DFT results

formula	space group	observed	functional	remark	E_form [eV atom⁻¹]
SnS	Imm2, orthorhombic	SnS (Pnma): formation enthalpy -100 kJ/mol (298 K)	RPA@r2SCAN	doubtful: it includes the strain energy of another functional's geometry	-0.49
Ti2Mn2Rh2AlGe	P-4m2	-	r2SCAN meta-GGA	-	-0.58
IrHgS4	P2/m, monoclinic	-	SevenNet-0 (machine-learned potential)	-	-0.12
Ba2PbMoO6	C2/m, monoclinic	-	r2SCAN meta-GGA	-	-2.48
CsLaGe2O6	P4/mmm	-	DFT (PBEsol)	-	-2.10
ordered FeCl0.5I2.5	Amm2, orthorhombic	-	r2SCAN+rVV10	-	-0.60
ordered Ti0.5Hf0.5N	R-3m, rhombohedral	-	PET-OMat-S (machine-learned potential)	-	-1.78
Sc4Ir2Zn	R-3m	-	BEEF-vdW	-	-0.72
YRu2GeSi	I4mm, tetragonal	-	DFT (PBEsol)	-	-0.80
Si7Ge5	Cm	-	r2SCAN meta-GGA	-	0.43
Nb2O5	Pmma	Nb2O5 (phase not stated): formation enthalpy -1905 kJ/mol, or -2.821 eV/atom (298 K)	DFT (PBEsol)	-	-2.71
SrLuFe2O5	P4/mmm	-	N12	doubtful	-2.09
Na2LaSbSe4	P2/m, monoclinic	-	RPA@r2SCAN	doubtful: it includes the strain energy of another functional's geometry	-1.32
V3Pt5	P4/mmm, tetragonal	-	r2SCAN+rVV10	-	-0.59
TaMo3SSe7	Pm, monoclinic	-	PET-MAD-S 1.6 (machine-learned potential)	doubtful: it includes the strain energy of another functional's geometry	-0.82
Li4IrO4	I4/m	-	SevenNet-l3i5 (machine-learned potential)	not the ground state	-1.51
TeSe2	P-3m1	-	r2SCAN+D3(BJ)	-	0.00
Ca2OsBiO6	R-3, rhombohedral	-	DFT (PBEsol)	-	-1.91
C5H10F6N2O4S2	P21/c	-	r2SCAN-L	doubtful: it includes the strain energy of another functional's geometry	-0.75
Zr4FeCu3	P4/mmm	-	r2SCAN meta-GGA	-	-0.11
Sr3Cu2Zn2As4	P-3m1	-	DFT (PBEsol)	-	-0.74
RbKS5	Cm, monoclinic	-	MACE-MPA-0 (machine-learned potential)	-	-0.60
TaRhCoZn	F-43m	-	WC	-	-0.36
Sn2Ge2Si3	R3m, rhombohedral	-	WC	doubtful: it includes the strain energy of another functional's geometry	0.11
HfZrCo2Au2Zn2	P-4m2, tetragonal	-	DFT (PBEsol)	-	-0.26
Ni7Si	P-6m2, hexagonal	-	DFT-LDA	-	-0.24
Sr4ZnCdSn4O2S12	P-4	-	HSE06 hybrid DFT	-	-1.32
SrPt2As	I-42d, tetragonal	-	PET-MAD-S 1.6 (machine-learned potential)	-	-0.81
NbVB6	Cm, monoclinic	-	r2SCAN meta-GGA	-	-0.46
Ca4N2Se	Cmcm	-	DFT-LDA	doubtful: it includes the strain energy of another functional's geometry	-1.57
NbPt2SSe5	P3m1	-	r2SCAN meta-GGA	doubtful: it includes the strain energy of another functional's geometry	-0.60
Ta2NbGe2	P4/mbm, tetragonal	-	MACE-MPA-0 (machine-learned potential)	-	-0.33